Computed values

surface reaction cyclo[CH(O)CHCHCHCHCH](ads) → C6H6(ads) + O(ads) on Ru(0001) / r2SCAN+rVV10//rev-vdW-DF2 (remark: not checked against measurements) / energy change of the surface reaction, each species adsorbed on its own -1.50 eV
surface reaction BH3* + F* ⟶ BH2* + HF* on the Mo(111) slab / r2SCAN+rVV10//rev-vdW-DF2 (remark: not checked against measurements) / energy change of the surface reaction, each species adsorbed on its own 1.28 eV